| Crystal | Symmetry | Case | Method | Remark | Result |
|---|---|---|---|---|---|
| cubic Y2O3 | Ia-3 | Si on Y's site next to a vacancy of O, in its lowest form at each charge | HSE | not checked against measurements | lowest principal value of the defect elastic dipole, q = +1, Fermi energy at the valence-band maximum (expansion positive) -11.3 eV; intermediate principal value of the elastic dipole tensor (positive = expansive) for charge state +1, Fermi level at the VBM -7.4 eV; elastic dipole tensor, max. principal value (q = +1, EF at VBM, > 0 for expansion) -6.0 eV |
| SiO2/Si(111) | - | Si dangling bond (backed by three Si, a centre of the Pb family) near the interface, 0.8 Å into the Si from interface 2, Fermi level at the VBM of Si, against H2 molecules | HSE | one site in one model; not checked against measurements | E_form(q = +1) with respect to the H-passivated site 1.12 eV; E_form(q = 0) with respect to the H-passivated site 1.21 eV; E_form(q = -1) with respect to the H-passivated site 2.17 eV |
| a free-standing (11-20) film of 6 cation layers cut from wurtzite (P63mc) ZnO | - | bare | one-shot HSE06 on r2SCAN+rVV10 orbitals and geometries | not checked against measurements; the k-mesh can miss a band edge | ionisation energy (mean of both faces) 7.32 eV; electron affinity averaged over both surfaces 4.36 eV; calculated band gap (counting any surface states) 3.0 eV |
| wurtzite ZnO containing 8.33 at.% calcium relative to total cations | - | (0001) film at +3% biaxial strain, one quasi-random Zn44Ca4O48 cell | GGA-PBEsol | not checked against measurements | piezoelectric coupling coefficient kt^2 20.3 % |
| the reaction SiHCl* → SiCl* + H* on Ni-terminated δ-Ni2Si(100) (axes b < a < c) | - | - | harmonic transition-state theory on RPBE//rev-vdW-DF2 | - | log10 of the forward rate constant in s⁻¹ at 200 °C 11.4; log10 of the forward rate constant in s⁻¹ at 300 °C 11.8; log10 of the forward rate constant in s⁻¹ at 400 °C 12.0; log10 of the backward rate constant in site⁻¹ s⁻¹ at 300 °C and unit coverages 10.2 |
| pararammelsbergite (NiAs2) | - | r2SCAN structure, axes a < b < c | GGA-PBEsol | - | ballistic conductance per unit area across the (001) plane 0.185 ×10¹⁵ S/m²; ballistic conductance per unit area across the (100) plane 0.148 ×10¹⁵ S/m²; ballistic conductance per unit area across the (010) plane 0.152 ×10¹⁵ S/m²; ballistic conductance per unit area across the (110) plane 0.151 ×10¹⁵ S/m²; ballistic conductance per unit area across the (101) plane 0.160 ×10¹⁵ S/m²; ballistic conductance per unit area across the (011) plane 0.167 ×10¹⁵ S/m² |
| surface reaction CH3OH_ads → CH3O_ads + H_ads on single-crystal Ni(111) | - | - | RPBE//rev-vdW-DF2 | - | Ea from the adsorbed reactant 1.06 eV; TS energy vs. gas-phase reactant 1.06 eV |
| the gas-phase ligand exchange HfCl4 + SiH2Cl2 → HfHCl3 + SiHCl3 | - | - | ωB97M-V//ωB97X-D3(BJ) | not checked against measurements | reaction enthalpy ΔHr (298 K) 100.1 kJ/mol; Gibbs free energy of reaction at 100 °C and 1 bar 96.6 kJ/mol; Gibbs free energy of reaction at 200 °C and 1 bar 95.4 kJ/mol; Gibbs free energy of reaction at 300 °C and 1 bar 94.0 kJ/mol; Gibbs free energy of reaction at 400 °C and 1 bar 92.6 kJ/mol |
| monoclinic P21/c ZrO2 with 6.25% cation-site Ga doping and 1.56% of O sites vacant for charge compensation | - | clamped to the polar phase's (001) plane at -1% biaxial strain, in its own lowest orientation, one quasi-random Zr30Ga2O63 cell | r2SCAN+rVV10 | - | mass density 5.875 g/cm³; effective phonon frequency of the polar modes 350 1/cm |
| SiClF3* on Si-terminated Mo5Si3(110) | - | - | detailed balance with unit sticking on optB88-vdW//rev-vdW-DF2 | the same calculation in rev-vdW-DF2 missed its lab check on binding energies | lg(k_des/s⁻¹) at T = 200 °C 12.4; lg(k_des/s⁻¹) at T = 300 °C 12.8; lg(k_des/s⁻¹) at T = 400 °C 13.1 |
| Ta | #229 | under a constant hydrostatic pressure of 8 GPa, in tension along [100], other stresses relaxed, stress and strain counted from the hydrostatic state | r²SCAN | - | interatomic distance for the most elongated Ta–Ta neighbor pair under 0% tensile strain 3.262 angstrom; interatomic distance for the most elongated Ta–Ta neighbor pair under 1% tensile strain 3.295 angstrom; interatomic distance for the most elongated Ta–Ta neighbor pair under 2.5% tensile strain 3.344 angstrom; interatomic distance for the most elongated Ta–Ta neighbor pair under 5% tensile strain 3.425 angstrom; interatomic distance for the most elongated Ta–Ta neighbor pair under 7.5% tensile strain 3.507 angstrom; interatomic distance for the most elongated Ta–Ta neighbor pair under 10% tensile strain 3.589 angstrom |
| silicon (100) surface, 2×1 dimer reconstruction, with one hydrogen atom on each dimer atom | - | full inhibitor layer of aniline (bound by aniline → C6H6N* + H*, opening a bond of the surface), 1.18 nm² cell, 3.4 molecules per nm² | optB88-vdW//r2SCAN+rVV10 | r2SCAN+rVV10 missed its lab check on layers' densities and losses; this layer may not form | average energy change of the reaction per molecule -0.80 eV; reaction energy for re-adsorption of the most weakly bound molecule -0.71 eV |
| a-Hf0.5Zr0.5O2/a-SiO2 stack | - | Zr atom (bonded to 8 O at 2.05 to 2.48 Å; 2.1 Å into the amorphous Hf0.5Zr0.5O2 from the interface) in a stack | HSE06 ΔSCF | atoms' shifts narrowly missed their lab check; one small model of the interface | zirconium 3d binding energy minus its average over the interior of the amorphous Hf0.5Zr0.5O2 layer 0.38 eV |
| gaseous Hf(NHMe)4 | - | name: tetrakis(methylamido)hafnium | r2SCAN-D4//ωB97X-D3(BJ) | not checked against measurements | first vertical ionization energy 7.28 eV; adiabatic IE 6.99 eV |
| amorphous 10:1:1 indium-gallium-zinc oxide | - | O atom (bonded to 3 In and 1 Ga; 2.75 Å from the defect) at an O vacancy holding two H (charge +2; as one H on metal and a hydroxyl; the missing O was bonded to 2 In, 1 Ga and 1 Zn; nearest metals In at 2.1 Å, Zn at 2.2 Å, In at 2.2 Å, Ga at 2.4 Å and Ga at 3.7 Å) | r²SCAN | such values missed their lab check; a learned potential made the glass; the sign means little, as η is near 1 | nuclear quadrupole coupling constant C_Q of ¹⁷O -2.68 MHz; EFG asymmetry parameter η 0.95 |
| AlMe2(OiPr) adsorbed on hydroxylated rutile SnO2(110), with 4.7 terminal OH and 4.7 bridging OH per nm² | - | coverage 0.78 per nm², reacted: AlC5H14O (with H from the surface, on O) | r2SCAN+rVV10 | not checked against measurements; depends on the slab's thickness; counts from the monomer, though the vapour can be largely dimers | reactive adsorption energy relative to the gas-phase molecule (negative = exothermic) -2.33 eV |